Calculated properties

Ru(0001) slab with an ordered (2×2) overlayer of O adatoms in threefold hcp positions (¼ monolayer), Si atom (bonded to 3 H and N) of intact adsorbed SiH3(NMe2), coverage 0.99 per nm²; r2SCAN ΔSCF on r2SCAN+rVV10 geometries (remark: not checked against measurements; at best metastable, as a reacted form is lower); core-level Si 2p3/2 binding-energy shift (relative to Si bonded to 3 H and N in gaseous SiH3(NMe2), after adding the adsorbate-free surface's work function): -0.70 eV; initial-state part of the Si 2p3/2 shift (relative to Si bonded to 3 H and N in gaseous SiH3(NMe2), after adding the adsorbate-free surface's work function): 1.48 eV; final-state (screening) part of the Si 2p3/2 shift (relative to Si bonded to 3 H and N in gaseous SiH3(NMe2), after adding the adsorbate-free surface's work function): -2.18 eV
amorphous SiO2 with 4.1 OH per nm², Si atom (in SiH3; bonded to 3 H, and to O of the surface) of the adsorbed product of the step O-H* + Si2H6 → O-SiH3* + SiH4, coverage 0.69 per nm²; HSE06 ΔSCF on r2SCAN+rVV10 geometries (remark: not checked against measurements; one small patch, and a learned potential made the glass; the surface is metastable, as it has a lower form; the product may have lower forms); Si 2p3/2 core-electron binding energy shift (ΔCEBE) relative to Si bound to 3 H and Si in an isolated Si$_2$H$_6$ molecule: 0.79 eV
β-Si$_3$N$_4$ (0001) surface without adsorbates, Si atom (in C4H11NSi; bonded to 2 C and N, and to N of the surface) of reacted SiMe3(NMe2) (split into C4H11NSi (on N and Si), H (on N) and CH3 (on Si)), coverage 0.67 per nm²; HSE06 ΔSCF on r2SCAN+rVV10 geometries (remark: not checked against measurements; the surface is metastable, as it has a lower form; other products may be lower); ΔBE(Si 2p3/2) vs. Si bonded to N and 3 C in Me3SiNMe2(g): 1.97 eV
amorphous Al$_2$O$_3$ with 7.2 OH groups/nm², Si atom (in C3H9Si; bonded to 3 C, and to O of the surface) of reacted SiMe3Cl (split into C3H9Si (on O) and Cl (with no bond to the surface)), coverage 0.90 per nm²; PBEsol ΔSCF on r2SCAN+rVV10 geometries (remark: not checked against measurements; one small patch, and a learned potential made the glass; the surface is metastable, as it has a lower form; other products may be lower); Si 2p3/2 photoelectron line shift in binding energy, with Si coordinated to 3 C and one Cl in TMCS vapor set to zero: -1.27 eV
HfO$_2$($\bar{1}$11) (monoclinic, hydroxylated, 2.3 terminal OH nm⁻² + 2.3 bridging OH nm⁻²), Si atom (bonded to 4 O, and to 2 O of the surface) of intact adsorbed Si(OEt)4, coverage 0.76 per nm²; HSE06 ΔSCF on r2SCAN+rVV10 geometries (remark: not checked against measurements); core-level Si 2p3/2 binding-energy shift (relative to Si bonded to 4 O in gaseous Si(OEt)4): -0.07 eV
adsorbate-free Ir (111) facet, Si atom (bonded to N and 3 C) of intact adsorbed SiMe3(NMe2), coverage 0.98 per nm²; r2SCAN ΔSCF on r2SCAN+rVV10 geometries (remark: not checked against measurements); core-level Si 2p3/2 binding-energy shift (relative to Si bonded to N and 3 C in gaseous SiMe3(NMe2), after adding the adsorbate-free surface's work function): 0.49 eV; initial-state part of the Si 2p3/2 shift (relative to Si bonded to N and 3 C in gaseous SiMe3(NMe2), after adding the adsorbate-free surface's work function): 2.23 eV; final-state (screening) part of the Si 2p3/2 shift (relative to Si bonded to N and 3 C in gaseous SiMe3(NMe2), after adding the adsorbate-free surface's work function): -1.74 eV
bare monoclinic ZrO2(-111), Si atom (in ClH2Si; bonded to 2 H and Cl, and to O of the surface) of reacted SiH2Cl2 (split into ClH2Si (on O and Zr) and Cl (on Zr)), coverage 0.75 per nm²; HSE06 ΔSCF on r2SCAN+rVV10 geometries (remark: not checked against measurements; other products may be lower); Si 2p3/2 XPS chemical shift vs. Si bonded to 2 H and 2 Cl in SiH$_2$Cl$_2$ vapor: -1.53 eV
adsorbate-free Rh (111) facet, Si atom (in C4H12N2Si; bonded to 2 N, and to 3 Rh of the surface) of reacted SiH2(NMe2)2 (split into C4H12N2Si (on Rh) and 2 × H (on Rh)), coverage 1.01 per nm²; PBEsol ΔSCF on r2SCAN+rVV10 geometries (remark: not checked against measurements; other products may be lower); core-level Si 2p3/2 binding-energy shift (relative to Si bonded to 2 H and 2 N in gaseous SiH2(NMe2)2, after adding the adsorbate-free surface's work function): -0.98 eV
bare AlN(10-10), Si atom (in ClH2Si; bonded to 2 H and Cl, and to N of the surface) of reacted SiH2Cl2 (split into ClH2Si (on Al and N) and Cl (on Al)), coverage 1.08 per nm²; r2SCAN ΔSCF on r2SCAN+rVV10 geometries (remark: not checked against measurements; other products may be lower); Si 2p3/2 XPS chemical shift vs. Si bonded to 2 H and 2 Cl in SiH$_2$Cl$_2$ vapor: -2.05 eV; Si 2p3/2 initial-state CLS (vs. Si bonded to 2 H and 2 Cl in gas-phase SiH$_2$Cl$_2$): -0.58 eV; final-state (relaxation) contribution to the Si 2p3/2 binding-energy shift vs Si bound to 2 H and 2 Cl in gaseous SiH$_2$Cl$_2$: -1.47 eV
amorphous InGaZnO$_4$ with 6.9 OH groups/nm², Si atom (in C2H6Si; bonded to 2 C, and to 2 O of the surface) of the adsorbed product of the step O-H* + O-SiMe2(NMe2)* → (O)2SiMe2* + HNMe2 (earlier: SiMe2(NMe2)2 binds at O-H and loses NMe2 as HNMe2), coverage 0.86 per nm²; r2SCAN ΔSCF on r2SCAN+rVV10 geometries (remark: not checked against measurements; one small patch, and a learned potential made the glass; the surface is metastable, as it has a lower form; the product may have lower forms); change in Si 2p3/2 binding energy from that of Si bonded to 2 N and 2 C in bis(dimethylamino)dimethylsilane (BDMADMS) vapour: -0.38 eV; initial-state part of the Si 2p3/2 shift (relative to Si bonded to 2 N and 2 C in gaseous SiMe2(NMe2)2): 0.35 eV; final-state (screening) part of the Si 2p3/2 shift (relative to Si bonded to 2 N and 2 C in gaseous SiMe2(NMe2)2): -0.73 eV
bare Si(100), with buckled dimers (p(2×2)), Si atom (in C4H13N2Si; bonded to H and 2 N, and to Si of the surface) of reacted SiH(NMe2)3 (split into C4H13N2Si (on Si) and C2H6N (on Si)), coverage 0.85 per nm²; r2SCAN ΔSCF on r2SCAN+rVV10 geometries (remark: not checked against measurements; other products may be lower); core-level Si 2p3/2 binding-energy shift (relative to Si bonded to H and 3 N in gaseous SiH(NMe2)3): 0.07 eV; initial-state part of the Si 2p3/2 shift (relative to Si bonded to H and 3 N in gaseous SiH(NMe2)3): 2.27 eV; final-state (screening) part of the Si 2p3/2 shift (relative to Si bonded to H and 3 N in gaseous SiH(NMe2)3): -2.20 eV
Mo(110), with half a layer of O in threefold hollows (2×1), Si atom (bonded to 3 H and N; Si-N 1.75 Å) of intact adsorbed trisilylamine, coverage 0.89 per nm²; PBEsol ΔSCF on r2SCAN+rVV10 geometries (remark: not checked against measurements; at best metastable, as a reacted form is lower); Si 2p3/2 binding energy shift relative to Si bonded to 3 H and N in gas-phase SiH$_3$(NSi$_2$H$_6$), with the work function of the adsorbate-free surface added: -0.81 eV
bare Cu(111), Si atom (in Cl5Si2; bonded to 2 Cl and Si, and to 3 Cu of the surface) of reacted Si2Cl6 (split into Cl5Si2 (on Cu) and Cl (on Cu)), coverage 1.14 per nm²; RPBE ΔSCF on r2SCAN+rVV10 geometries (remark: not checked against measurements; other products may be lower); vacuum-referenced Si 2p3/2 binding-energy shift (work function of the adsorbate-free surface added) vs. gas-phase Si$_2$Cl$_6$ (Si bonded to 3 Cl and Si): -3.39 eV
adsorbate-free W (110) facet, Si atom (in SiH; bonded to H, and to 4 W of the surface) of reacted SiH2Cl2 (split into SiH2 (on W) and 2 × Cl (on W)), coverage 0.88 per nm²; RPBE ΔSCF on r2SCAN+rVV10 geometries (remark: not checked against measurements; other products may be lower); Si 2p3/2 XPS chemical shift vs. Si bonded to 2 H and 2 Cl in SiH$_2$Cl$_2$ vapor with the adsorbate-free surface's work function added: -4.59 eV
bare NiSi(010), in the setting Pnma, whose b is the shortest axis, Si atom (in Cl2HSi; bonded to H and 2 Cl, and to Si of the surface) of reacted SiHCl3 (split into Cl2HSi (on Ni and Si) and Cl (on Si)), coverage 0.89 per nm²; r2SCAN ΔSCF on r2SCAN+rVV10 geometries (remark: not checked against measurements; the thin slab distorts; the surface is metastable, as it has a lower form; other products may be lower); work-function-corrected Si 2p3/2 binding-energy shift (φ of the adsorbate-free surface added) relative to Si coordinated by H and 3 Cl in the free SiHCl$_3$ molecule: -3.41 eV; initial-state part of the Si 2p3/2 shift (relative to Si bonded to H and 3 Cl in gaseous SiHCl3, after adding the adsorbate-free surface's work function): -0.77 eV; final-state (screening) part of the Si 2p3/2 shift (relative to Si bonded to H and 3 Cl in gaseous SiHCl3, after adding the adsorbate-free surface's work function): -2.64 eV
bare (100) face of TiN, Si atom (bonded to 3 C and Cl) of intact adsorbed SiMe3Cl, coverage 0.86 per nm²; PBEsol ΔSCF on r2SCAN+rVV10 geometries (remark: not checked against measurements; at best metastable, as a reacted form is lower; the hole is probably overscreened in this small cell); Si 2p3/2 core-level shift relative to Si bonded to 3 C and Cl in gas-phase SiMe3Cl (adsorbate-free surface's work function added): -1.53 eV